| formula | symmetry | theory | V/N [Å³/atom] |
|---|---|---|---|
| Pt3Zn3Sn4 | Im-3m, cubic | r2SCAN | 19.8 |